Simulation summary

formula	space group	theory	result
Cs₃KGaI₅	P1	PBEsol	VRH shear modulus G 4.54 GPa; E_Hill 11.77 GPa; maximum zone-centre phonon frequency ω_max of the modelled cell 107.8 1/cm; ΔE_mix vs. I4 K₄GaI₅ and I4 Cs₄GaI₅ 7.283 meV/atom; ν_H 0.297; speed of sound (longitudinal, polycrystalline) 2.016 km s⁻¹
CsBeBr₃	C2/m	PBEsol	VRH shear modulus G 4.42 GPa; E_Hill 11.48 GPa; maximum zone-centre phonon frequency ω_max of the modelled cell 535.8 1/cm; ν_H 0.300; speed of sound (longitudinal, polycrystalline) 1.988 km s⁻¹; polycrystalline transverse sound velocity 1.063 km s⁻¹
BaLu₂Ag₃	P4/mmm	PET-OMat-S (machine-learned potential)	VRH shear modulus G 20.18 GPa; E_Hill 52.84 GPa; elastic modulus C11 68.06 GPa; elastic modulus C12 35.41 GPa; elastic modulus C13 33.25 GPa; elastic modulus C33 76.04 GPa
ScHfZnGa	P4mm	PET-OMat-S (machine-learned potential)	VRH shear modulus G 26.97 GPa; E_Hill 73.67 GPa; elastic modulus C11 96.11 GPa; elastic modulus C12 89.55 GPa; elastic modulus C13 87.66 GPa; elastic modulus C33 102.2 GPa
SrCuInS3	Cmcm	PBEsol	VRH shear modulus G 19.61 GPa; E_Hill 52.99 GPa; ν_H 0.351; speed of sound (longitudinal, polycrystalline) 4.146 km s⁻¹; polycrystalline transverse sound velocity 1.985 km s⁻¹
BiGaO₂S	P4mm	MACE-MPA-0 (machine-learned potential)	VRH shear modulus G 40.48 GPa; E_Hill 107.0 GPa; elastic modulus C11 160.8 GPa; elastic modulus C12 99.11 GPa; elastic modulus C13 56.23 GPa; elastic modulus C33 160.1 GPa
HfAuCd2	F-43m	SevenNet-l3i5 (machine-learned potential)	VRH shear modulus G 16.46 GPa; E_Hill 47.06 GPa; elastic modulus C11 121.7 GPa; elastic modulus C12 105.7 GPa; elastic modulus C44 26.60 GPa; ν_H 0.429
BaRhSiO₆	P312	HSE06	VRH shear modulus G 47.03 GPa; E_Hill 124.1 GPa; elastic modulus C11 228.4 GPa; elastic modulus C12 115.6 GPa; elastic modulus C13 59.05 GPa; elastic modulus C33 150.4 GPa
LiYTe2	P-3m1	MACE-MPA-0 (machine-learned potential)	VRH shear modulus G 13.93 GPa; E_Hill 35.29 GPa; elastic modulus C11 62.09 GPa; elastic modulus C12 17.76 GPa; elastic modulus C13 6.59 GPa; elastic modulus C33 46.20 GPa
CuGaAl	P4/nmm	MACE-MPA-0 (machine-learned potential)	VRH shear modulus G 36.44 GPa; E_Hill 95.77 GPa; energy per atom referenced to the F4̄3m structure -1.57 meV/atom; ν_H 0.314; speed of sound (longitudinal, polycrystalline) 4.984 km s⁻¹; polycrystalline transverse sound velocity 2.594 km s⁻¹
Ge₂Si₃C₂	R3m	MACE-MPA-0 (machine-learned potential)	VRH shear modulus G 48.45 GPa; E_Hill 127.8 GPa; elastic modulus C11 166.2 GPa; elastic modulus C12 67.72 GPa; elastic modulus C13 89.63 GPa; elastic modulus C33 268.2 GPa
PtPdCoNi	Imma	EAM (force field)	VRH shear modulus G 60.62 GPa; E_Hill 165.9 GPa; maximum zone-centre phonon frequency ω_max of the modelled cell 275.7 1/cm; ν_H 0.368; speed of sound (longitudinal, polycrystalline) 4.633 km s⁻¹; polycrystalline transverse sound velocity 2.116 km s⁻¹
YNi₄In	F4̄3m	PET-OMat-S (machine-learned potential)	VRH shear modulus G 56.18 GPa; E_Hill 147.4 GPa; elastic modulus C11 186.6 GPa; elastic modulus C12 102.0 GPa; elastic modulus C44 67.94 GPa; ν_H 0.311
SrMg₂Cu	R3m	SevenNet-l3i5 (machine-learned potential)	VRH shear modulus G 12.02 GPa; E_Hill 31.69 GPa; elastic modulus C11 51.92 GPa; elastic modulus C12 29.40 GPa; elastic modulus C13 18.88 GPa; elastic modulus C33 34.01 GPa
ordered Sc₀.₂₅Ga₀.₅Al₀.₂₅N	I4̄	MACE-MPA-0 (machine-learned potential)	VRH shear modulus G 79.48 GPa; E_Hill 204.4 GPa; elastic modulus C11 224.4 GPa; elastic modulus C12 125.8 GPa; elastic modulus C13 128.8 GPa; elastic modulus C33 214.1 GPa
ScAlCl₆	C2	rVV10	VRH shear modulus G 10.10 GPa; E_Hill 25.97 GPa; ν_H 0.286
Cu₅Ag₃	Amm2	MACE-MPA-0 (machine-learned potential)	VRH shear modulus G 29.20 GPa; E_Hill 80.38 GPa; ν_H 0.377; speed of sound (longitudinal, polycrystalline) 3.991 km s⁻¹; polycrystalline transverse sound velocity 1.776 km s⁻¹; Θ_D (elastic) 245.4 K
Cs₂Rb₂AuIBr₂	Cmmm	PET-MAD-S 1.6+D3(BJ) (machine-learned potential)	VRH shear modulus G 6.12 GPa; E_Hill 15.55 GPa; maximum zone-centre phonon frequency ω_max of the modelled cell 89.49 1/cm; ΔE_mix vs. Cmmm Cs₂Rb₂AuBr₃ and Cmmm Cs₂Rb₂AuI₃ 6.440 meV/atom; ν_H 0.270; speed of sound (longitudinal, polycrystalline) 2.163 km s⁻¹
HfTiIn	P4/nmm	PET-OMat-S (machine-learned potential)	VRH shear modulus G 21.22 GPa; E_Hill 58.86 GPa; elastic modulus C11 108.3 GPa; elastic modulus C12 85.13 GPa; elastic modulus C13 50.44 GPa; elastic modulus C33 202.3 GPa
Ga5N4P	R3m	PET-MAD-S 1.6 (machine-learned potential)	VRH shear modulus G 79.89 GPa; E_Hill 204.2 GPa; elastic modulus C11 265.3 GPa; elastic modulus C12 97.09 GPa; elastic modulus C13 81.59 GPa; elastic modulus C33 331.5 GPa
RbHI₂	I4/mcm	MACE-MPA-0 (machine-learned potential)	VRH shear modulus G 5.32 GPa; E_Hill 13.48 GPa; elastic modulus C11 20.84 GPa; elastic modulus C12 11.24 GPa; elastic modulus C13 5.13 GPa; elastic modulus C33 10.34 GPa
ordered Sb₂S₀.₅Se₀.₅Te₂	Cm	SevenNet-0+D3(BJ) (machine-learned potential)	VRH shear modulus G 9.83 GPa; E_Hill 27.27 GPa; ν_H 0.387
MnGa12	Im-3	SevenNet-l3i5 (machine-learned potential)	VRH shear modulus G 7.13 GPa; E_Hill 20.41 GPa; elastic modulus C11 57.70 GPa; elastic modulus C12 45.92 GPa; elastic modulus C44 8.10 GPa; ν_H 0.432
Cs2KNaOI2	Immm	PBEsol	VRH shear modulus G 4.48 GPa; E_Hill 12.10 GPa; maximum zone-centre phonon frequency ω_max of the modelled cell 268.3 1/cm; ν_H 0.352; speed of sound (longitudinal, polycrystalline) 2.250 km s⁻¹; polycrystalline transverse sound velocity 1.075 km s⁻¹